| formula | symmetry | functional | wavenumber of the most intense infrared band [cm^-1] | intensity of the strongest infrared line [km/mol] | total infrared absorption intensity [km/mol] | highest infrared-active longitudinal optical mode frequency [cm^-1] |
|---|---|---|---|---|---|---|
| tetragonal K2Ga3 | I4/mmm, No. 139 | r2SCAN meta-GGA | 93 | 125 | 302 | 200 |
| Li2NbF6 | P-31m | r2SCAN and HSE06 | 324 | 1142 | 3435 | 661 |
| hexagonal Ba5Os3O15Cl | P63cm, No. 185 | r2SCAN and HSE06 | 688 | 4665 | 11645 | 946 |
| monoclinic Ba2NbO(PO4)2F | P21, No. 4 | r2SCAN meta-GGA | 870 | 2394 | 12258 | 1176 |
| tetragonal PdCrSbO6 | P42nm, No. 102 | r2SCAN+U and PBEsol+U | 571 | 1896 | 7052 | 756 |
| rhombohedral SrCaO2 | R-3m, No. 166 | r2SCAN meta-GGA | 242 | 1767 | 2660 | 520 |
| orthorhombic barium bromide | Pnma, No. 62 | r2SCAN+rVV10 and r2SCAN | 85 | 57.6 | 283 | 171 |
| monoclinic KTbGeS4 | P21, No. 4 | r2SCAN+rVV10 and r2SCAN | 425 | 259 | 1838 | 447 |